- ZrAl3 (space group I4/mmm), D023 structure, in tension along [110], other stresses relaxed: r2SCAN d_min(Zr–Al) at peak stress (neighbor pairs of the unstrained lattice) 2.79 Å, largest separation of initially neighbouring zirconium and aluminum atoms at the highest stress reached 3.33 Å, shortest Al–Al bond length at peak stress among bonds present in the unstrained crystal 2.79 Å, length of the longest original Al–Al bond at the stress maximum 3.32 Å